When ordered In0.4Al0.6P in C2, monoclinic is calculated with MACE-MPA-0 (machine-learned potential), the Debye temperature ΘD from the average sound velocity is 405.2 K.